Computed values

At the PBEsol on rescaled r2SCAN geometries level, cleavage along a (111) plane decorated with N interstitials in Al in Fm3̄m (N coverage 3.63 atoms nm⁻² or 1 per 4 primitive 1×1 cells, no net cell charge, cleavage through a 2.30 Å interlayer gap) (remark: not checked against measurements) shows a change in rigid work of separation per N atom relative to the pure crystal of -0.20 eV, a maximum traction under rigid separation (estimated at the r2SCAN peak-traction opening) of 14.2 GPa and a relative change in maximum cleavage stress with respect to the pristine crystal, estimated at the separation where the r²SCAN traction peaks of 17.2 %.

According to PBEsol on rescaled r2SCAN geometries, cleavage along a (111) plane decorated with N interstitials in Cu in Fm3̄m (N coverage 4.52 atoms nm⁻² or 1 per 4 primitive 1×1 cells, no net cell charge, cleavage through a 2.06 Å interlayer gap) (remark: not checked against measurements) has a change in rigid work of separation per N atom relative to the pure crystal of -0.31 eV, a maximum traction under rigid separation (estimated at the r2SCAN peak-traction opening) of 23.7 GPa and a relative change in maximum cleavage stress with respect to the pristine crystal, estimated at the separation where the r²SCAN traction peaks of -0.2 %.